Simulation summary

DFT (r2SCAN) predicts that an In atom (bonded to 5 O; 3.31 Å from the defect) at an O vacancy holding two H (charge +2; as one H on metal and a hydroxyl; the missing O was bonded to 1 Ga and 3 Zn; nearest metals Zn at 1.8 Å, Zn at 1.9 Å, Zn at 2.7 Å, Ga at 3.1 Å and In at 3.4 Å) in non-crystalline InGaZnO4 (remark: not checked against measurements; a learned potential made the glass; without the cell's charged background, about 0.2 eV higher per unit of positive charge; with the core hole its sign may differ) has an initial-state ΔBE(In 1s) vs. the In mean in the defect-free film of 0.12 eV and an In 1s BE shift (initial state only, same atom, defective minus pristine) of 0.27 eV.